Calculated properties

RPA@PBEsol//r2SCAN+rVV10 run on HfCl₄ on α-quartz SiO₂(0001) with 9.7 F per nm², molecular adsorbate, areal density 0.70 nm⁻² (remark: not checked against measurements) finished: E_slab+ads − E_slab − E_ads,free = -0.29 eV
rev-vdW-DF2//r2SCAN+rVV10 run on H₂O₂ adsorbed on Si(100)-(2×1) with one NH₂ and one H per dimer, all NH₂ on the same side of the row, molecular adsorbate, areal density 0.85 nm⁻² (remark: not checked against measurements; at best metastable, as a reacted form is lower in r2SCAN+rVV10) finished: E_slab+ads − E_slab − E_ads,free = -0.62 eV
RPA+rSE@PBEsol//r2SCAN+rVV10 run on bare m-HfO₂(-111) with adsorbed NH₃, molecular adsorbate, areal density 0.76 nm⁻² (remark: not checked against measurements) finished: E_slab+ads − E_slab − E_ads,free = -1.43 eV
rev-vdW-DF2//r2SCAN+rVV10 run on TaCl5 adsorbed on hydroxylated α-Al2O3(0001), with 15.3 bridging OH per nm², coverage 0.73 per nm², intact (remark: not checked against measurements; a bond of the surface opens) finished: E_slab+ads − E_slab − E_ads,free = -1.27 eV